Task: estimate the PBE result for Hf4Co7Ge6 [#229] (+3% shear strain between [110] and [001]).
Answer: electronic DOS in a window of about ±0.4 eV centered on the Fermi energy 0.447 states/eV per atom

Q: What does LDA give for platinum(IV) sulfide [#205]?
A: The electronic DOS in a window of about ±0.4 eV centered on the Fermi energy is 0.611 states/eV per atom, the total energy with respect to the P63mc structure is 185.8 meV atom⁻¹, the modulus of rigidity (Hill average) is 46.49 GPa and the modulus of elasticity (Hill average) is 127.2 GPa.

Q: What does PBEsol give for Pd4SiGe3 [P21/m] (at 12 GPa)?
A: The electronic DOS in a window of about ±0.4 eV centered on the Fermi energy is 0.259 states/eV per atom.

Q: What does PBEsol give for MnFePtNi [P4mm] (remark: doubtful)?
A: The electronic DOS in a window of about ±0.4 eV centered on the Fermi energy is 1.058 states/eV per atom and the largest atomic spin magnetic moment is 3.394 Bohr magnetons.

Q: What does LDA give for NbRu2IrO8 [#35]?
A: The electronic DOS in a window of about ±0.4 eV centered on the Fermi energy is 0.477 states/eV per atom.

Task: estimate the PBE result for Ti6AlSiC4 [#187].
Answer: electronic DOS in a window of about ±0.4 eV centered on the Fermi energy 0.315 states/eV per atom

Q: What does MS2 give for Hf3Ta2Se8Te2 [#156] (at 2 GPa)?
A: The electronic DOS in a window of about ±0.4 eV centered on the Fermi energy is 0.363 states/eV per atom.

Task: estimate the PBEsol result for L10 MnNi (at 12 GPa) (remark: doubtful: the run may have ended in a false, metastable or unconverged electronic or spin state).
Answer: electronic DOS in a window of about ±0.4 eV centered on the Fermi energy 0.924 states/eV per atom and largest atomic spin magnetic moment 2.672 Bohr magnetons

Q: What does PBE+D3(BJ) give for NbW3SSe7 [#156] (+2% uniaxial strain along [1-100], other dimensions held)?
A: The electronic DOS in a window of about ±0.4 eV centered on the Fermi energy is 0.213 states/eV per atom, the strain energy per atom is 4.289 meV atom⁻¹ and the axial stress under uniaxial loading (tensile positive) is 3.568 GPa.

Task: estimate the rev-vdW-DF2 result for TiMo3S4Se4 [#25] (+2% biaxial strain in the (010) plane) (remark: doubtful: the average over energy may be far from the value at the Fermi level itself, and can even change the other way).
Answer: electronic DOS in a window of about ±0.4 eV centered on the Fermi energy 0.351 states/eV per atom

Q: What does PBE give for pyrite-type PdS2 [Pa-3]?
A: The electronic DOS in a window of about ±0.4 eV centered on the Fermi energy is 0.562 states/eV per atom.

Task: estimate the LDA result for T2-W5B2Si.
Answer: electronic DOS in a window of about ±0.4 eV centered on the Fermi energy 0.526 states/eV per atom

Task: estimate the PBE result for Zr3Ti4N7 [Immm] (-2% biaxial strain in the (100) plane).
Answer: electronic DOS in a window of about ±0.4 eV centered on the Fermi energy 0.384 states/eV per atom, strain energy per atom 15.38 meV atom⁻¹ and average in-plane normal stress (+ tensile, − compressive) -11.62 GPa

Q: What does PBE+D3(BJ) give for Zr2WMoS8 [P3m1] (remark: doubtful)?
A: The electronic DOS in a window of about ±0.4 eV centered on the Fermi energy is 0.157 states/eV per atom.

Q: What does PBEsol give for ordered W0.375Mo0.625N [#8] (+2% biaxial strain in the (001) plane)?
A: The electronic DOS in a window of about ±0.4 eV centered on the Fermi energy is 0.377 states/eV per atom, the strain energy per atom is 12.88 meV atom⁻¹ and the average in-plane normal stress (+ tensile, − compressive) is 10.31 GPa.

Task: estimate the LDA result for Cs2HgGeBr6 [#123] (-3% biaxial strain in the (001) plane, other dimensions held).
Answer: electronic DOS in a window of about ±0.4 eV centered on the Fermi energy 0.070 states/eV per atom